Simulation summary

crystal; space group; case; method; result
scandium(III) sulfide; C2/m, monoclinic; -0.5% uniaxial strain along [010]; PBE; "longest S–X distance (X = first-shell neighbor) 2.649 angstrom; ⟨ε⊥⟩ 0.110 %"
La4O3S3; P2/m, monoclinic; at 1.5 GPa; PBEsol; "longest S–X distance (X = first-shell neighbor) 2.969 angstrom; volume change -2.024 %"
lead manganese sulfide (Pb2MnS3); C2/m, monoclinic; +0.8% biaxial strain in the (100) plane; PBEsol; "longest S–X distance (X = first-shell neighbor) 2.959 angstrom; ε⊥ (normal to the (100) plane) -0.903 %"
WMo3S8; Imm2; -1% biaxial strain in the (010) plane; PBE+D3(BJ); "longest S–X distance (X = first-shell neighbor) 2.399 angstrom; ε⊥ (normal to the (010) plane) 0.346 %"
manganese phosphorus trisulfide; C2/m, monoclinic; +3% biaxial strain in the (001) plane; rev-vdW-DF2; "longest S–X distance (X = first-shell neighbor) 2.060 angstrom; ε⊥ (normal to the (001) plane) -1.195 %"
molybdenum tin sulfide (Mo3SnS8); Imm2, orthorhombic; +1.5% biaxial strain in the (010) plane; PBE+D3(BJ); "longest S–X distance (X = first-shell neighbor) 2.599 angstrom; ε⊥ (normal to the (010) plane) -0.730 %"
Pb4SSeTe2; Pmm2, orthorhombic; -; PBE; longest S–X distance (X = first-shell neighbor) 3.200 angstrom
TaMo3S6Se2; Imm2; +1% uniaxial strain along [100]; PBE+D3(BJ); "longest S–X distance (X = first-shell neighbor) 2.445 angstrom; ⟨ε⊥⟩ -0.176 %"
ordered Mo0.5W0.5S2; C2/m, monoclinic; +1% biaxial strain in the (100) plane; PBE+D3(BJ); "longest S–X distance (X = first-shell neighbor) 2.414 angstrom; ε⊥ (normal to the (100) plane) -0.321 %"
ordered MoS1.25Se0.75; Pm, monoclinic; -1.6% biaxial strain in the (001) plane; PBE+D3(BJ); "longest S–X distance (X = first-shell neighbor) 2.396 angstrom; ε⊥ (normal to the (001) plane) 0.611 %"
NiMnP2S6; C2, monoclinic; +1.2% biaxial strain in the (001) plane; rev-vdW-DF2; "longest S–X distance (X = first-shell neighbor) 2.056 angstrom; ε⊥ (normal to the (001) plane) -0.529 %"
Pb2STe; Pmm2; -1.5% biaxial strain in the (100) plane; r2SCAN; "longest S–X distance (X = first-shell neighbor) 3.557 angstrom; ε⊥ (normal to the (100) plane) 1.175 %"
tin molybdenum sulfide (SnMoS4); Cm, monoclinic; -3% biaxial strain in the (100) plane; PBE+D3(BJ); "longest S–X distance (X = first-shell neighbor) 2.613 angstrom; ε⊥ (normal to the (100) plane) 3.108 %"
Cd2ZnMg3S3Se3; Cm, monoclinic; +3% uniaxial strain along [010]; r2SCAN; "longest S–X distance (X = first-shell neighbor) 2.599 angstrom; ⟨ε⊥⟩ -1.063 %"
sodium lithium sulfide (Na5LiS6); Amm2, orthorhombic; +1.6% biaxial strain in the (010) plane; PBEsol; "longest S–X distance (X = first-shell neighbor) 2.165 angstrom; ε⊥ (normal to the (010) plane) -0.997 %"
niobium tungsten sulfide (NbW3S8); Pmm2, orthorhombic; +1.2% uniaxial strain along [001]; PBE+D3(BJ); "longest S–X distance (X = first-shell neighbor) 2.461 angstrom; ⟨ε⊥⟩ -0.183 %"